First-principles data

Within r2SCAN+rVV10, Y2Tl3O2 in P4/nmm is found to have a magnetic moment of 0.00 μB/atom.

V2ReSi6 in C222 was studied in r2SCAN meta-GGA, where its magnetic moment equals 0.00 μB/atom.

Cs2AuN3 in P4/mbm was studied in r2SCAN+rVV10, where its magnetic moment equals 0.00 μB/atom.

SrPoO3 in R3c was studied in HSE06 hybrid DFT, where its magnetic moment equals 0.00 μB/atom.

Within r2SCAN meta-GGA, Li9Cu5Si5 in I-4 is found to have a magnetic moment of 0.00 μB/atom.

Na6ZrO5 in I4mm was studied in r2SCAN meta-GGA, where its magnetic moment equals 0.00 μB/atom.

Within r2SCAN meta-GGA, ScRh4Al6 in P-6m2 is found to have a magnetic moment of 0.00 μB/atom.

Ba3H2I4 in P2_1/m was studied in r2SCAN+rVV10, where its magnetic moment equals 0.00 μB/atom.

SrCaPb in Pnma was studied in HSE06 hybrid DFT, where its magnetic moment equals 0.00 μB/atom.

ThSe2 in P-62m was studied in rev-vdW-DF2, where its magnetic moment equals 0.00 μB/atom.

Within r2SCAN meta-GGA, CsCu3TiSe4 in P2_1/m is found to have a magnetic moment of 0.00 μB/atom.

ordered Rb0.5Na0.5TaO3 in Pmm2 was studied in DFT (PBEsol), where its magnetic moment equals 0.00 μB/atom.

NbGa3 in I4/mmm was studied in r2SCAN meta-GGA, where its magnetic moment equals 0.00 μB/atom.

Within r2SCAN meta-GGA, Ca2Cu2I in R-3m is found to have a magnetic moment of 0.00 μB/atom.

Within r2SCAN meta-GGA, SrCu2Ga in R-3m is found to have a magnetic moment of 0.00 μB/atom.

GdThRu6B4 in Pmmm was studied in r2SCAN meta-GGA (remark: the magnetic order is undecided), where its magnetic moment equals 0.00 μB/atom.

Within HSE06+D3, InSeI in Pnma is found to have a magnetic moment of 0.00 μB/atom.

Within r2SCAN meta-GGA, Sc2Cu in I4/mcm is found to have a magnetic moment of 0.42 μB/atom.

Within r2SCAN meta-GGA, Pd3Ga2Al3Si in Imm2 is found to have a magnetic moment of 0.00 μB/atom.

SrZnSbH in P3m1 was studied in r2SCAN+rVV10, where its magnetic moment equals 0.00 μB/atom.

Within r2SCAN meta-GGA, ThPt4Ge12 in Im-3 is found to have a magnetic moment of 0.00 μB/atom.

Within r2SCAN+rVV10, KPbClF2 in Cmcm is found to have a magnetic moment of 0.00 μB/atom.

Within r2SCAN meta-GGA, BeSiP2 in Pna2_1 is found to have a magnetic moment of 0.00 μB/atom.

Within r2SCAN meta-GGA, NaMg2Pd2Pt in Cmmm is found to have a magnetic moment of 0.00 μB/atom.

Within PBE0, Th2Si(P2O7)3 in P2_1/m is found to have a magnetic moment of 0.00 μB/atom.

AlSeCl in P2_1/m was studied in r2SCAN+rVV10, where its magnetic moment equals 0.00 μB/atom.

α-TiNI was studied in r2SCAN meta-GGA, where its magnetic moment equals 0.00 μB/atom.

Within DFT (PBEsol), Rh2BeH2 in I4/mmm is found to have a magnetic moment of 0.00 μB/atom.

elpasolite-type (NH4)2NaAlF6 was studied in r2SCAN meta-GGA, where its magnetic moment equals 0.00 μB/atom.

Within DFT (PBE), TcSi in Pm-3m is found to have a magnetic moment of 0.00 μB/atom.

KReO3 in Pm-3m was studied in r2SCAN meta-GGA, where its magnetic moment equals 0.00 μB/atom.

Within r2SCAN meta-GGA, Sr2BeWN4 in I-4 is found to have a magnetic moment of 0.00 μB/atom.